Calculations on an ordered alloy with Cu substituting for 1 of 16 Ru atoms in elemental ruthenium (space group P63/mmc, no. 194) (charge-neutral Ru15Cu cell with P-6m2 symmetry, under [0001] uniaxial tensile stress, remaining stresses zero) with DFT-r2SCAN (remark: run without spin, though a magnetic state lies lower at the highest stress) yield a spacing of the Ru-Ru neighbours stretched most by the load at 0% strain in tension of 2.634 Å, a spacing of the Ru-Ru neighbours stretched most by the load at 1% strain in tension of 2.649 Å, a spacing of the Ru-Ru neighbours stretched most by the load at 2.5% strain in tension of 2.672 Å, a spacing of the Ru-Ru neighbours stretched most by the load at 5% strain in tension of 2.716 Å, a spacing of the Ru-Ru neighbours stretched most by the load at 7.5% strain in tension of 2.776 Å and a spacing of the Ru-Ru neighbours stretched most by the load at 8.8% strain in tension of 2.838 Å.